Computed values

With LDA, we obtain for I_Se in Cd4SSe2Te [#121] (1 of 8 replaced) (remark: doubtful: it includes the strain energy of another functional's geometry) a ΔE_sub of 0.57 eV.
Calculations on P_N (site 3 of 3) in HfTa5N6 [#164] (1 of 24 replaced) with r2SCAN yield a ΔE_sub of 2.30 eV.
With MACE-MPA-0 (machine-learned potential), we obtain for Te_Se (site 2 of 5) in Ti2Sn3Se10 [#2] (1 of 20 replaced) (remark: doubtful: it includes the strain energy of another functional's geometry) a ΔE_sub of 0.40 eV.
With PBEsol, we obtain for P substituting for Te (site 1 of 4) in Cd3STe2 [P1] (1 in 8) a ΔE_sub of 1.29 eV.
With r2SCAN, we obtain for Zn_Ge in W3Mo2Ge2Si8 [#12] (1 of 6 replaced) a ΔE_sub of 0.31 eV.
Calculations on Ag_Pt (site 4 of 5) in RuPt12Pd3 [#123] (1 of 24 replaced) with PBEsol yield a ΔE_sub of 0.46 eV.
Calculations on N_O (site 2 of 3) in HgZn3O4 [#31] (1 of 16 replaced) with PBEsol yield a ΔE_sub of 4.14 eV.
Calculations on B_Si (site 1 of 2) in MoSi7C8 [#119] (1 of 14 replaced) with PBEsol yield a ΔE_sub of 0.78 eV.